DFT results

Within hybrid DFT (HSE06), rhombohedral Ge4Sb2Te7 is found to have a theoretical VBM–CBM gap of 0.59 eV.
HfTiIr (Imma) was studied in DFT (r2SCAN), where its theoretical VBM–CBM gap equals 0.00 eV.
ordered Mg0.75Cd0.25S (P-43m) was studied in hybrid DFT (HSE06), where its theoretical VBM–CBM gap equals 3.79 eV.
Within hybrid DFT (HSE06), Mg4Se3S (Pmm2) is found to have a theoretical VBM–CBM gap of 3.68 eV.